Calculated properties

- hexagonal cadmium monosulfide, gold at the cadmium position (Au_Cd), -0.8% (0001) epitaxial strain, dopant fraction 1/18: DFT-PBE (remark: doubtful) mean dopant–neighbour distance over the 4 closest atoms 2.503 Å
- HgZnS2 (P3m1), gallium at the mercury position (Ga_Hg) (site 3 of 3), 1 in every 9 substituted: DFT-PBEsol (remark: doubtful) mean dopant–neighbour distance over the 4 closest atoms 2.295 Å
- HfSiC2 (Cm), Ga substituting for Si (site 1 of 4), 1 in 12: DFT-PBEsol (remark: doubtful) mean dopant–neighbour distance over the 4 closest atoms 2.113 Å
- scandium(III) phosphate (I-4), lead at the scandium position (Pb_Sc), 1 in every 4 substituted: DFT-PBE mean dopant–neighbour distance over the 4 closest atoms 2.266 Å, per-atom volume change ΔV/V_0 -6.276 %
- B2NAs (Pm), silicon at the boron position (Si_B) (site 6 of 6), with 16.7% silicon: DFT-r2SCAN mean dopant–neighbour distance over the 4 closest atoms 2.529 Å, per-atom volume change ΔV/V_0 31.52 %
- ZrO2 (P42/nmc), Hf substituting for Zr, 1 in 8: DFT-r2SCAN (remark: doubtful) mean dopant–neighbour distance over the 4 closest atoms 2.051 Å
- Ga4As3Bi (Pmm2), Si substituting for As (site 1 of 2), 16.7% Si: DFT-PBEsol (remark: doubtful) mean dopant–neighbour distance over the 4 closest atoms 2.393 Å
- silicon(IV) oxide (I-4m2), bismuth at the silicon position (Bi_Si) (site 2 of 2), with 10% bismuth: DFT-PBEsol mean dopant–neighbour distance over the 4 closest atoms 2.099 Å, per-atom volume change ΔV/V_0 1.435 %
- BaCu2Se2 (I4/mmm), bromine at the selenium position (Br_Se), 1 in every 10 substituted: DFT-PBE mean dopant–neighbour distance over the 4 closest atoms 3.378 Å, per-atom volume change ΔV/V_0 4.348 %
- Ta3NbSi4C8 (P3m1), antimony at the silicon position (Sb_Si) (site 4 of 4), with 25% antimony: DFT-r2SCAN mean dopant–neighbour distance over the 4 closest atoms 2.463 Å, per-atom volume change ΔV/V_0 11.19 %
- HfO2 (P42/nmc), Ta substituting for Hf, 1 in 8: DFT-PBE (remark: doubtful) mean dopant–neighbour distance over the 4 closest atoms 2.015 Å
- titanium orthosilicate (F-43m), bismuth at the titanium position (Bi_Ti), 1 in every 4 substituted: DFT-PBEsol mean dopant–neighbour distance over the 4 closest atoms 2.112 Å, per-atom volume change ΔV/V_0 -7.815 %